First-principles data

## chlorinated monoclinic HfO2(-111), with 2.3 terminal Cl and 6.9 bridging Cl per nm²
PBEsol ΔSCF on r2SCAN+rVV10 geometries results
remark: its lab check passed, but had no case like this; its calibration, in a metal, may not carry over
hafnium 4f7/2 ionisation energy (interior line, approx. 6 Å below the surface, relative to vacuum, calibrated against a single measured line): 22.65 eV